Computed values

With r2SCAN, we obtain for an In atom (bonded to 5 O; to 6 O without the defect; 2.15 Å from the defect) at an O vacancy (charge 0; the missing O was bonded to 3 In and 1 Zn; nearest metals In at 2.0 Å, In at 2.2 Å, In at 2.5 Å, Zn at 3.3 Å and In at 3.5 Å) in amorphous In-Zn oxide (In:Zn = 5:1) (remark: not checked against measurements; a learned potential made the glass; it may ionize in a larger cell; with the core hole its sign may differ) an initial-state indium 1s core-electron binding energy minus its mean value in the film without defects of 0.08 eV and an In 1s BE shift (initial state only, same atom, defective minus pristine) of 0.48 eV.